First-principles data

crystal & symmetry & theory & result \\
\hline
Tl2InPaS4 (thallium indium protactinium sulfide) & P2/m & r2SCAN+rVV10 & DOS at the Fermi level (SOC included) 0.23 per eV per atom \\
Ca-Au-In compound Ca8Au2In & C2/m & DFT-r2SCAN & DOS at the Fermi level (SOC included) 0.59 per eV per atom \\
La3Ir2Pd2Ge4 (lanthanum iridium palladium germanide) & Immm & DFT-r2SCAN & DOS at the Fermi level (SOC included) 0.57 per eV per atom \\
Fe-Co-Pt compound Fe6CoPt & P4/mmm & DFT-r2SCAN & DOS at the Fermi level (SOC included) 0.39 per eV per atom; spin-orbit-corrected cohesive energy E_coh 4.84 eV per atom \\
L12 ScPt3 & Pm-3m & DFT-r2SCAN & DOS at the Fermi level (SOC included) 0.73 per eV per atom; spin-orbit-corrected cohesive energy E_coh 5.95 eV per atom \\
LaBiSb (lanthanum bismuth antimonide) & Cmcm & r2SCAN+rVV10 & DOS at the Fermi level (SOC included) 0.43 per eV per atom \\
Ca2Ir2Ga & C2/c & DFT-r2SCAN & DOS at the Fermi level (SOC included) 0.62 per eV per atom \\
HfNbSb (hafnium niobium antimonide) & Pnma & DFT-r2SCAN & DOS at the Fermi level (SOC included) 0.43 per eV per atom \\
tin(II) sulfide & Amm2 & r2SCAN+rVV10 & DOS at the Fermi level (SOC included) 0.04 per eV per atom \\
Ca-Pt-Ga-Sn compound Ca2Pt4Ga3Sn & P-4m2 & DFT-r2SCAN & DOS at the Fermi level (SOC included) 0.45 per eV per atom \\
KHg(SO4)2 & P-3 & DFT-r2SCAN & DOS at the Fermi level (SOC included) 0.46 per eV per atom \\
La-Au-Zn-In compound La2Au4Zn3In & P-4m2 & DFT-r2SCAN & DOS at the Fermi level (SOC included) 0.68 per eV per atom \\
Hf-Co-Ir compound Hf2CoIr & P4/mmm & DFT-r2SCAN & DOS at the Fermi level (SOC included) 0.49 per eV per atom; spin-orbit-corrected cohesive energy E_coh 6.48 eV per atom \\
La6Mg23Ir & Fm-3m & DFT-r2SCAN & DOS at the Fermi level (SOC included) 0.79 per eV per atom; spin-orbit-corrected cohesive energy E_coh 2.48 eV per atom \\
Pd8Au & I4/mmm & DFT-r2SCAN & DOS at the Fermi level (SOC included) 1.65 per eV per atom \\
Ca4IrPt & C2/c & DFT-r2SCAN & DOS at the Fermi level (SOC included) 0.42 per eV per atom; spin-orbit-corrected cohesive energy E_coh 3.87 eV per atom \\